With r²SCAN, we obtain for RbNaZn2P2 (No. 99) an atomic volume of 22.8 Å³ per atom.
With GGA-PBEsol, we obtain for Y2Zr3Zn2 (No. 160) an atomic volume of 22.0 Å³ per atom.
Calculations on AgZnInSe3 (No. 1) with r²SCAN yield an atomic volume of 26.2 Å³ per atom.
With GGA-PBEsol, we obtain for SnGeSi4 (P3m1) an atomic volume of 22.6 Å³ per atom.